Relaxed structures from a DFT study of interstitial C near the interface of amorphous Al2O3 on amorphous InGaZn4O7

They can include metastable forms and reference structures, such as a clean host or a free molecule. Learned potentials proposed many of the starting structures, and made any amorphous part.

A periodic cell (Al104CGa22In22O310Zn88, charge +3, net moment 1 μB), relaxed in HSE06:
547
Lattice="11 11 0 -11 11 0 0 0 25.5228" pbc="T T T"
Zn -0.667 7.868 0.017
O -8.86 11.317 0
O 2.158 11.293 0.016
Al 3.606 12.316 0.019
Al -7.425 12.355 0.035
Zn 3.555 15.392 0.025
Zn 0.515 1.349 0.139
O -2.589 7.739 0.075
Zn 0.535 12.32 0.122
O -5.503 14.915 0.11
O 5.529 14.943 0.17
O -2.495 18.663 0.221
Al -0.339 4.586 0.345
Zn -5.958 8.611 0.34
Al -0.342 15.579 0.308
Zn 2.218 17.968 0.34
Zn 5.074 8.569 0.379
Ga -4.388 11.546 0.445
Zn -0.511 18.892 0.391
Zn 2.145 6.989 0.479
Ga 6.64 11.439 0.483
In -3.547 16.762 0.514
In -3.522 5.771 0.617
O 6.972 9.662 0.602
O -4.032 9.78 0.558
O -7.83 8.834 0.746
O 3.208 8.846 0.814
Zn -2.388 13.39 1.343
O -5.058 7.164 1.403
Zn 8.573 13.298 1.387
O 2.914 16.584 1.414
O 3.032 5.584 1.452
O 5.996 7.106 1.484
O 3.963 12.816 1.687
O -7.068 12.885 1.698
O -0.616 1.578 1.778
O -0.596 12.558 1.798
O -3.278 15.084 1.937
In -3.304 8.415 2.018
O -3.264 3.975 2.081
O -0.142 4.477 2.131
O 6.841 12.325 2.083
O -4.222 12.46 2.082
O -0.216 15.464 2.119
O 0.83 18.619 2.07
O 1.024 7.511 2.18
In 7.713 8.386 2.157
In -5.367 14.263 2.156
In 5.695 14.161 2.26
Zn 4.391 17.472 2.349
O -2.336 6.598 2.446
Zn 4.447 6.446 2.503
Zn -8.666 8.918 2.561
Zn 1.287 16.731 2.56
Zn 1.416 5.608 2.657
Zn 2.385 8.859 2.652
Zn -0.311 10.88 2.717
Zn 10.695 10.941 2.752
O -1.518 9.384 2.856
O 9.455 9.475 2.893
O -2.176 17.742 2.894
O -9.38 10.666 3.044
Ga 3.049 11.927 3.01
Ga -8.017 11.962 3.03
Zn 0.258 2.765 3.14
O 1.659 10.661 3.067
Zn 0.349 13.767 3.111
Zn -0.585 7.618 3.239
O 4.725 15.781 3.279
Zn -4.851 11.318 3.492
O -6.132 15.766 3.464
Zn -0.564 18.804 3.494
In -2.052 4.86 3.606
O -7.331 7.841 3.578
O -4.144 9.476 3.56
In -2.025 15.781 3.597
O 3.77 7.856 3.743
O 6.91 9.485 3.716
O -6.701 10.846 3.685
O 2.075 2.428 3.756
Zn 6.336 11.629 3.833
O 2.164 13.371 3.811
O 4.376 10.979 3.88
Zn -5.887 8.895 4.409
Zn 5.162 9.034 4.381
O 5.601 13.492 4.368
O 2.066 5.42 4.524
Ga -2.441 10.04 4.459
O 1.833 16.423 4.46
Ga 8.673 10.053 4.567
O -0.835 3.356 4.733
O -0.782 6.212 4.709
O -6.07 13.331 4.709
O -0.707 14.28 4.708
In 3.309 14.845 4.678
In 3.364 3.749 4.757
Zn -5.387 5.599 4.77
O -0.802 11.098 4.788
O 10.284 11.209 4.762
O -3.599 15.168 4.82
O 0.888 8.445 4.929
Zn -4.988 16.46 4.904
O 0.806 19.332 4.872
Zn 2.499 18.283 5.042
Zn 1.056 10.352 5.077
O -3.561 11.454 5.141
O -3.481 5.155 5.191
Zn 2.5 7.309 5.183
Zn -9.994 10.356 5.194
O 7.668 11.43 5.314
O -1.275 16.993 5.319
O -5.059 7.324 5.511
O -2.369 8.519 5.492
Zn -6.683 11.588 5.602
In 0.419 4.761 5.733
Zn 4.268 11.524 5.712
In -4.179 13.449 5.73
O 6.592 7.036 5.776
In 0.342 15.773 5.839
O -1.911 19.704 5.755
Zn -1.513 1.633 5.892
Ga -3.318 6.94 5.895
Zn -1.221 12.641 5.924
Ga -2.632 18.026 6.032
O -8.524 11.309 6.125
O 4.593 15.532 6.107
In -0.587 7.737 6.233
O -6.013 9.772 6.171
In 6.439 14.183 6.188
O 5.101 9.627 6.251
O 2.418 11.039 6.313
O 4.614 4.829 6.42
O 1.973 3.624 6.67
O 1.805 14.521 6.697
In -0.142 19.008 6.743
O 3.127 18.757 6.81
Zn -4.388 10.601 6.88
Zn 6.745 10.964 6.952
O 5.333 12.427 7.021
Zn 1.624 1.702 7.07
O 2.834 7.744 7.076
Zn -5.894 8.104 7.229
O -5.322 12.368 7.192
Zn 1.685 12.562 7.191
O -2.633 13.352 7.16
O 8.154 13.366 7.151
O 0.346 6.124 7.347
Zn 5.999 8.242 7.301
Zn 3.42 9.572 7.359
Zn -8.157 9.693 7.369
C -6.014 15.181 7.427
O 0.817 20.641 7.418
O -2.466 6.889 7.533
O 0.589 17.169 7.475
O -0.221 1.558 7.56
O -0.167 12.407 7.633
O -0.28 8.975 7.881
O -2.128 18.131 7.87
O -4.927 15.123 7.978
Zn 4.705 16.102 7.995
O 6.317 15.089 8.151
Zn 1.175 7.759 8.338
Zn 2.366 17.797 8.276
O 6.953 9.666 8.379
Zn 3.701 6.714 8.504
O -5.435 6.777 8.518
O -4.032 9.667 8.475
Ga 1.955 14.856 8.542
Zn -1.19 2.856 8.588
Ga 2.183 3.899 8.56
Zn -6.686 12.148 8.61
Zn -1.218 13.845 8.603
O 5.624 6.917 8.663
Zn -0.045 10.784 8.695
Zn -10.842 10.95 8.66
Zn 4.333 12.278 8.682
Zn -3.918 13.075 8.653
Zn -3.604 5.694 8.759
O -7.063 10.266 8.876
O -8.334 13.129 8.892
O 2.619 13.159 8.936
Zn 7.118 13.498 8.881
Zn -3.732 16.816 8.945
Zn -0.626 5.593 9.007
In -2.341 8.563 8.956
O 4.024 10.354 9.012
Zn -0.81 16.768 8.993
O 3.114 16.124 9.119
O -2.151 4.457 9.32
O 3.305 5.063 9.331
O -2.352 15.535 9.256
O 0.556 3.979 9.432
In 8.504 8.653 9.394
O 0.336 14.999 9.389
O 9.677 10.272 9.745
O 2.455 7.762 9.795
O -1.494 10.226 9.892
O -5.237 12.432 9.939
O 2.358 18.796 9.855
O 5.812 12.459 9.965
Zn -5.103 10.211 10.115
Zn 5.778 10.286 10.113
O -2.39 13.083 10.075
O 8.667 13.09 10.126
O -0.297 7.098 10.185
O 1.259 10.942 10.186
O -3.272 7.171 10.263
O -9.707 11.025 10.26
O -0.538 18.178 10.304
Zn -5.292 7.301 10.38
O -3.392 18.156 10.493
Zn 5.672 7.371 10.601
In -8.032 9.629 10.666
In 2.92 9.659 10.739
Ga 8.669 11.434 10.881
Ga -2.393 11.47 10.986
In -8.752 12.728 11.017
In 2.168 12.705 11.014
Ga -2.5 3.729 11.149
Ga 1.265 7.227 11.146
Ga -2.592 14.711 11.071
Ga 1.114 18.327 11.088
O -6.12 8.848 11.207
O 7.358 10.246 11.241
Zn 3.611 5.047 11.31
O 4.808 8.913 11.334
O -4.395 14.936 11.345
O 6.675 14.944 11.338
Zn 3.519 16.145 11.26
Zn 0.523 4.391 11.41
Zn -0.164 9.997 11.446
Ga -5.509 13.441 11.431
Ga 5.466 13.532 11.423
Zn 0.439 15.426 11.397
O -3.832 10.571 11.541
O 3.758 14.212 11.48
Zn -0.049 21.137 11.481
O -7.21 14.14 11.621
Zn -1.927 6.994 11.661
O -1.295 4.994 11.813
O -7.427 11.309 11.817
O 3.523 11.362 11.836
O -1.386 15.93 11.805
Zn -1.958 17.966 11.83
O -5.973 6.177 11.909
O 5.01 6.182 12.031
O 1.288 8.825 12.027
O 1.733 16.799 12.023
O 1.819 5.755 12.108
O 1.269 19.87 12.065
O 0.794 2.657 12.192
O -1.086 11.488 12.248
O 0.783 13.697 12.17
O 9.827 11.469 12.275
O -1.515 8.659 12.619
O -1.543 19.681 12.679
Zn -4.486 5.325 12.797
Zn -4.488 16.281 12.84
O -2.501 2.69 12.894
O -2.534 13.632 12.867
Zn -6.227 7.87 12.965
Zn 4.766 7.869 13.085
Zn -3.201 9.564 13.055
Zn 7.811 9.607 13.055
O 5.71 12.629 13.111
Ga -0.765 2.054 13.202
O -5.32 12.632 13.171
Ga -0.772 13.055 13.196
Al -6.819 11.515 13.431
Al 4.192 11.554 13.431
O -2.948 6.257 13.593
O -2.955 17.251 13.623
Zn 0.071 8.579 13.713
Zn 0.071 19.61 13.709
Zn -1.274 5.33 13.792
Zn -1.305 16.285 13.797
O 3.03 7.555 13.917
O 3.043 18.537 13.872
Al 2.071 6.069 14.096
O -4.607 8.323 14.094
O 6.402 8.347 14.124
Ga -3.844 13.414 14.138
Ga 7.156 13.45 14.129
Zn -6.658 14.23 14.084
Zn 4.349 14.297 14.115
Al 2.027 17.089 14.051
Zn 1.636 2.658 14.198
O 0.278 6.673 14.249
Zn 1.641 13.681 14.178
O 2.743 15.443 14.225
O 0.235 17.676 14.206
O 2.76 4.415 14.268
O -6.726 9.958 14.331
O 4.271 9.997 14.341
O -7.762 12.62 14.313
O 3.275 12.684 14.301
O 6.207 15.085 14.339
O -0.466 3.743 14.399
O -0.484 14.721 14.393
O -4.78 15.058 14.365
O 0.233 1.268 14.475
O 0.262 12.29 14.464
O -3.742 10.626 14.635
O 7.239 10.667 14.604
O 1.268 9.656 14.834
O 1.281 20.642 14.869
Al -3.398 7.307 14.976
Al -8.105 8.916 14.954
Al 2.882 8.954 14.969
Al -3.389 18.321 14.998
Al -5.168 9.753 15.255
Al 5.831 9.78 15.273
Al -10.61 11.003 15.596
Al 0.395 11.018 15.58
O -1.927 7.832 15.834
O -3.167 12.887 15.782
O 7.828 12.902 15.769
O -1.898 18.801 15.854
O 4.364 5.686 16.019
O 1.862 6.017 16.018
O -1.254 10.432 15.973
O 9.728 10.411 15.958
Al -2.845 11.181 16.004
Al 8.154 11.194 15.99
O 4.349 16.702 16.007
O 1.807 17.016 15.97
Al 0.162 17.725 16.042
Al -0.23 3.773 16.121
Al 0.222 6.712 16.079
Al -0.229 14.769 16.115
Al -5.089 15.772 16.073
Al 5.905 15.785 16.078
Al 3.001 4.411 16.172
O -4.168 6.374 16.226
O -6.399 14.238 16.172
O 4.621 14.264 16.177
Al 2.961 15.463 16.153
O -4.165 17.374 16.232
O 1.503 3.259 16.276
O 1.509 14.266 16.259
O -5.658 11.154 16.548
O -0.873 5.423 16.592
O -7.797 8.397 16.598
O 3.207 8.438 16.603
O 5.357 11.167 16.561
O -0.897 16.408 16.569
O -4.62 8.887 16.701
O 6.425 8.911 16.706
O -3.592 4.16 16.99
Al -1.247 8.966 16.969
O -3.6 15.152 16.991
Al -1.253 19.966 16.985
O 0.356 8.202 17.067
O -10.118 11.548 17.111
O 0.939 11.538 17.084
Al -6.158 12.767 17.114
Al 4.86 12.791 17.116
O 0.344 19.191 17.073
O -1.147 2.885 17.26
O -1.134 13.868 17.252
Al 3.507 6.485 17.406
Al 3.528 17.508 17.412
Al 1.634 13.01 17.538
Al -3.032 13.535 17.538
Al 7.968 13.537 17.541
Al -2.447 16.366 17.537
Al 1.61 2.007 17.555
Al -2.43 5.36 17.552
O -3.259 11.003 17.736
O 7.755 11.034 17.732
Al -4.565 7.452 17.797
Al 6.425 7.461 17.799
Al 1.943 8.661 17.839
Al 1.93 19.64 17.827
O 3.08 4.723 17.946
O -7.72 12.526 17.935
O 3.304 12.543 17.937
O 3.068 15.745 17.928
Al -4.917 10.232 17.964
Al 6.104 10.256 17.988
O -4.83 13.325 18.211
O 6.18 13.338 18.218
O -5.961 6.547 18.431
O 5.023 6.563 18.431
O -3.203 6.599 18.567
O 2.425 7.198 18.625
O -3.218 17.593 18.565
O 2.43 18.195 18.633
O -1.515 9.426 18.667
O -1.524 20.43 18.678
O -8.794 10.021 18.838
O 2.243 10.039 18.848
O 1.089 2.951 18.946
O 1.103 13.948 18.928
Al -0.805 3.076 19.114
O -1.82 4.584 19.112
O -5.021 8.816 19.076
O 5.974 8.824 19.071
O -2.209 12.896 19.093
O 8.79 12.906 19.106
Al -0.797 14.071 19.099
O -1.826 15.574 19.091
Al -2.06 11.135 19.236
Al -7.689 11.329 19.236
Al 3.342 11.356 19.25
O -5.93 11.117 19.296
O 5.099 11.136 19.331
Al 8.944 11.145 19.252
Al 2.499 4.192 19.495
Al 2.515 15.191 19.478
Al -5.269 14.094 19.715
Al 5.746 14.093 19.732
O -4.544 4.69 20.063
O 1.124 5.306 20.072
Al -5.814 5.92 20.072
Al 5.179 5.928 20.067
O 0.733 8.419 20.134
Al -0.99 8.507 20.06
O -7.067 14.103 20.095
O 3.945 14.109 20.097
O -4.56 15.687 20.053
O 1.138 16.287 20.07
Al -2.823 16.619 20.138
Al -1.009 19.504 20.074
Al -2.82 5.632 20.154
O 0.716 19.402 20.157
Al 2.018 6.968 20.329
O -0.326 11.248 20.252
O 10.66 11.244 20.27
Al 2.015 17.956 20.331
Al -9.832 10.136 20.414
Al 1.191 10.154 20.4
O -1.668 7.007 20.482
O -1.687 17.999 20.469
O 3.556 5.577 20.63
Al -5.975 8.64 20.557
Al 5.023 8.644 20.555
O -3.254 10.797 20.553
O 7.753 10.802 20.566
O 3.567 16.571 20.635
Al -4.915 11.328 20.805
O -8.569 11.416 20.779
O 2.446 11.446 20.782
Al 6.102 11.339 20.872
O -0.47 14.017 20.941
O -0.489 3.024 20.958
O -7.701 8.334 20.978
O 3.301 8.333 20.983
O -5.114 13.042 21.135
O -5.169 7.153 21.176
O 5.84 7.159 21.173
O 5.889 13.062 21.16
Al 0.543 4.368 21.413
Al 0.58 15.341 21.411
O -5.714 9.993 21.645
Al -0.275 1.418 21.672
O -1.457 9.199 21.651
O 5.287 9.974 21.662
Al -0.258 12.415 21.658
O -1.493 20.177 21.665
Al -6.767 13.605 21.816
Al 4.23 13.624 21.839
O 2.155 3.762 22.027
O -2.642 5.565 22.035
O 2.192 14.736 22.043
O -2.63 16.526 22.006
O 1.812 6.656 22.138
O 1.825 17.626 22.133
Al -1.993 7.306 22.195
Al -2.621 10.47 22.217
Al 8.386 10.47 22.242
Al -1.989 18.275 22.19
O 0.959 10.079 22.328
O -10.07 10.069 22.359
Al 3.26 5.326 22.479
O -1.771 12.109 22.514
O 9.227 12.102 22.546
Al 3.275 16.33 22.497
Al -8.675 11.312 22.566
Al 2.345 11.316 22.568
Al -8.041 8.062 22.738
Al 2.964 8.056 22.755
O -7.066 12.141 22.763
O 3.945 12.143 22.785
O -6.324 15.055 22.782
O 4.693 15.069 22.817
O 1.05 1.609 22.938
O -3.408 7.995 22.936
O -0.232 4.836 22.955
Al -5.045 7.217 23.045
Al 5.945 7.213 23.044
O 7.618 7.892 23.024
O -4.17 11.299 23.03
O 6.821 11.309 22.991
O 1.051 12.602 22.951
O -0.207 15.791 22.95
O 4.193 6.805 23.142
O -6.804 6.825 23.16
Al -2.055 4.585 23.337
O -0.586 7.511 23.319
Al -0.393 9.355 23.3
Al -2.032 15.545 23.293
O -0.586 18.472 23.28
Al 5.052 10.548 23.382
Al -5.967 10.585 23.36
O -3.459 14.359 23.361
O 7.549 14.376 23.396
Al -0.409 20.293 23.355
O -7.766 9.849 23.48
O 3.239 9.834 23.493
Al -3.106 12.646 23.524
Al 7.877 12.652 23.537
Al 0.807 17.343 23.639
Al 0.837 6.341 23.656
Al 1.621 3.262 23.75
Al 1.641 14.263 23.768
O -2.05 9.944 23.889
O 8.927 9.904 23.916
Al -4.985 15.185 23.919
Al 6.029 15.217 23.971
O 2.251 5.084 24.067
O 5.737 8.832 24.098
O -5.277 8.873 24.079
O 2.269 16.081 24.08
O -4.516 16.848 24.142
O -4.473 5.879 24.159
O 1.912 18.864 24.202
O 1.952 7.835 24.26
Al -3.388 8.938 24.492
Al 7.673 8.835 24.568
O -8.015 13.744 24.759
O 2.999 13.723 24.781
O 0.285 9.541 25.03
Al 2.117 9.545 25.012
Al -8.914 9.572 24.981
O 0.364 3.182 25.077
O -1.95 4.744 25.125
O -5.99 11.442 25.066
O 5.037 11.381 25.077
O 0.381 14.16 25.098
O -1.942 15.715 25.074
O 0.267 20.527 25.068
O -2.996 12.504 25.261
O 7.979 12.452 25.259
O 0.312 6.159 25.427
O 0.324 17.139 25.414
Zn 3.525 4.432 25.505
